SCAN predicts that intermetallic NiPd [P4mm] (remark: doubtful: it includes the strain energy of another functional's geometry) has an energy relative to the P4/mmm order with 22% unlike pairs of -21.32 meV/atom.